Within B3LYP-D4/C-PCM with no outer waters, [Ta(C2O4)3(H2O)2]- in aqueous media (dodecahedral, singlet, ligand bound by 6 carboxyl O; ligand, in any protonation state: oxalate) is found to have a bond distance from tantalum to the nearest carboxyl oxygen of the ligand of 2.044 angstrom, a largest distance from Ta to a coordinated carboxyl O atom of 2.123 angstrom, a distance from Ta to the nearest coordinated water oxygen of 2.214 angstrom and a length of the longest tantalum–water bond of 2.232 angstrom.